Computed values

compound & space group & case & functional & remark & result \\
\hline
CdHg2Se2Te & Cmc21 & (110) surface, 6.6 Å film & Stillinger-Weber (force field) & - & surface energy 0.57 J/m2 \\
(100)-oriented NbVN2 surface & Imm2 & film thickness 5.7 Å & MACE-MPA-0 (machine-learned potential) & - & surface energy 1.83 J/m2 \\
MgZn4O5 & Immm & - & hybrid DFT (HSE06) & - & formation energy -1.69 eV/atom \\
Sn5PbO8 & P-1 & - & hybrid DFT (HSE06) & doubtful: it includes the strain energy of another functional's geometry & formation energy -1.28 eV/atom \\
(001)-oriented CrRu2 surface & C2/m & film thickness 6.0 Å & DFT (PBEsol) & - & work function 5.01 eV \\
(100)-oriented Ti2Pd3 surface & Cmcm & film thickness 7.0 Å & hybrid DFT (HSE06) & - & density of states within about 0.2 eV of the Fermi level 0.703 states/eV per atom \\
Sr2Ni2GeSi & P4mm & - & DFT (PBEsol) & - & calculated band gap 0.00 eV \\
SrMn2Sb2 & P-3m1 & - & DFT (r2SCAN) & - & largest spin moment on one atom 4.380 μB \\